First-principles data

rev-vdW-DF2//r²SCAN+rVV10 predicts that (cyclopentadienyl)tris(dimethylamido)hafnium adsorbed on a full inhibitor layer of iodoethane (bound by EtI → C2H5* + I*; 1.7 per nm²) on amorphous HfO₂ surface with an OH density of 6.7 nm⁻² (1.19 nm² cell) (remark: not checked against measurements; one patch of a glass that a learned potential made) has a molecular adsorption energy (negative if bound) of -0.93 eV.
rev-vdW-DF2//r²SCAN+rVV10 predicts that the reaction Ga* + 3 F* + 3 Hhfac(g) → Ga vacancy + Ga(hfac)3(g) + 3 HF(g) at a top Ga atom (originally bonded to 5 F) on GaF3(01-12) at its fivefold site (2.01 nm² cell) (remark: r2SCAN+rVV10 missed its lab check on which materials etch) has an overall reaction energy per atom removed of 2.54 eV.
PBEsol gives polar orthorhombic (Pca21) Hf0.5Zr0.5O2 with Ti on 12.5% of the cation sites (stress-free, one quasi-random Hf14Zr14Ti4O64 cell, single domain, axis 1 the long one and 3 along the polarization as counted from fluorite) (remark: not checked against measurements; uncertain, as one strain is very soft) a piezoelectric constant d31 of -9.6 pm/V, a piezoelectric constant d32 of -2.8 pm/V, a piezoelectric constant d15 of -7.6 pm/V and a piezoelectric constant d24 of 9.1 pm/V.
PBEsol on rescaled r²SCAN geometries predicts that a free-standing 0.6 nm diameter [111] nanowire of cubic molybdenum (space group Im3̄m, no. 229) (5 atoms per repeat, 300 K, current along the wire) (remark: not checked against measurements) has a ballistic conductance (Fermi level shifted by -0.2 eV) of 5.56 G₀, a ballistic conductance (Fermi level shifted by -0.1 eV) of 5.64 G₀, a ballistic conductance (Fermi level shifted by +0.1 eV) of 6.00 G₀ and a ballistic conductance (Fermi level shifted by +0.2 eV) of 6.25 G₀.